Computed values

Formula & Space group & Case & Theory & Remark & Result \\
\hline
CoIr2S5 & No. 11 & - & HSE06+D3 & - & formation energy from the elements -0.64 eV/atom \\
K5Ag8ScF32 & P422 & (111) surface & r²SCAN & may be polar & E_surf 0.35 J/m^2 \\
beta-MnNi & - & - & r²SCAN & - & formation energy from the elements -0.29 eV/atom \\
La2Ge2VN5 & C2 & - & r²SCAN & - & net spin moment 0.00 μ_B/atom \\